Simulation summary

[PBE+D3(BJ)] Sb2SeTe2, two-dimensional structure, -3% in-plane biaxial strain (remark: doubtful): electron affinity = 3.65 eV
[GGA-PBEsol] ordered Ga0.2Al0.8Sb in Imm2, orthorhombic, (010) in-plane biaxial strain of -2.25%: maximum distance from Al to its first-shell neighbors = 2.659 Å, strain perpendicular to the (010) plane = 1.599 %
[rev-vdW-DF2] PI3 in P63, hexagonal: C33 = 14.12 GPa, C44 = 6.35 GPa, ν_VRH = 0.208
[GGA-PBE] NbGe2Sb in R3m, rhombohedral: density of states within about 0.2 eV of the Fermi energy = 0.662 states/eV per atom, mean carrier speed at the Fermi energy = 3.283 10⁵ m/s
[GGA-PBEsol] ordered HgS0.5Se0.5 in Cm, monoclinic: volume per atom = 27.2 Å³ per atom
[PBE+D3(BJ)] Mo4SSe7 in Pm, -1.5% biaxial strain in the (001) plane: volume per atom = 19.0 Å³ per atom
[GGA-PBEsol] Zn3Mg4O7 in R3m, rhombohedral, (0001) in-plane biaxial strain of +0.5%: volume per atom = 9.6 Å³ per atom
[GLLB-SC] wurtzite CdS, (0001) in-plane biaxial strain of +0.75%: computed band gap Eg = 2.31 eV [expt.: unstrained CdS (P63mc): band gap = 2.4 eV (bulk)]
[GGA-PBEsol] PbCuLiN2 in P-4m2, tetragonal, 4 GPa: volume change = -3.649 %
[PET-MAD-S 1.6+D3(BJ) (machine-learned potential)] AlB3As4 in Imm2, orthorhombic (remark: doubtful: it relaxed to a cell whose proportions differ from the given one's by over 8%): volume per atom = 20.2 Å³ per atom
[SevenNet-l3i5 (machine-learned potential)] FeMnSr2O6 in P4/mmm, tetragonal: G_VRH = 63.49 GPa, aggregate Young's modulus Y (VRH) = 159.7 GPa, C11 = 173.1 GPa, C12 = 64.93 GPa, C13 = 84.17 GPa, C33 = 176.5 GPa
[PBE+D3(BJ)] InB3N3Sb in Pmm2, orthorhombic: density of states within about 0.2 eV of the Fermi energy = 0.193 states/eV per atom
[rev-vdW-DF2] ordered ZrS1.5Se0.5 in P3m1, trigonal: volume per atom = 23.1 Å³ per atom
[rigid-ion Morse (force field)] Mg2GeO4 in Fd-3m, +2% biaxial strain in the (110) plane: E(ε) − E(0) = 8.080 meV atom⁻¹, ⟨σ∥⟩ (tension positive) = 6.080 GPa
[GGA-PBE] Cr3Er2Ge in Ama2, orthorhombic: volume per atom = 17.5 Å³ per atom
[PET-OMAD-S (machine-learned potential)] CuSe in Cmcm, +0.8% biaxial strain in the (001) plane: E(ε) − E(0) = 1.402 meV atom⁻¹, ⟨σ∥⟩ (tension positive) = 1.452 GPa